| compound | symmetry | theory | remark | result | measured |
|---|---|---|---|---|---|
| tetragonal Ga$_{3}$ZnAg$_{4}$Sr$_{2}$ | P$\bar{4}$m2 | r²SCAN | - | average Bader charge of Sr 1.42 e; average Bader charge of Ag -0.65 e; average Bader charge of Zn 0.04 e; average Bader charge of Ga -0.09 e | - |
| triclinic RbO$_{8}$F$_{6}$ | P$\bar{1}$ | r2SCAN+rVV10 | - | in-plane m$_{e}$* 3.8 m0; DOS effective mass m$_{d}$* of the conduction band 6.2 m0; effective conduction band density of states (300 K) 3.8e+20 per cm³; energy separation to the next conduction band of the same spin 0.01 eV; hole density-of-states effective mass 27 m0; valence-band effective DOS at 300 K 3.6e+21 per cm³ | - |
| tetragonal CdSrCl$_{4}$ | I4$_{1}$/a | r2SCAN+rVV10 | - | electron mass m* in the basal (ab) plane 0.43 m0; m$_{e}$*[001] 0.59 m0 | - |
| tetragonal Al$_{2}$VNb | P4/mmm | r²SCAN | - | energy width ΔE of the hyperbolic window 0.00 eV; mean ε2 over 800–2500 nm (interband only, no Drude term) 48 | - |
| CaMgSn | P21/m | r²SCAN | - | elastic constant C$_{11}$ 90.9 GPa; elastic constant C$_{12}$ 21.3 GPa; elastic constant C$_{13}$ 18.2 GPa; elastic constant C$_{22}$ 96.0 GPa; elastic constant C$_{23}$ 23.4 GPa; elastic constant C$_{33}$ 86.1 GPa | - |
| hexagonal Cd$_{3}$PrP$_{3}$ | P6$_{3}$/mmc | HSE | 4f levels left out | computed smallest direct gap 1.44 eV | - |
| orthorhombic SrNi$_{2}$FeP$_{3}$O$_{12}$ | Imma | r2SCAN+U | - | normalized volume derivative of the magnetic moment, (V/M)(dM/dV) 0.04; B 121 GPa | - |
| ZrSi2 | Fddd | r²SCAN | - | formation enthalpy -0.53 eV atom⁻¹ | ZrSi2 (orthorhombic, Cmcm): formation enthalpy = -159.4 kJ/mol (298 K) |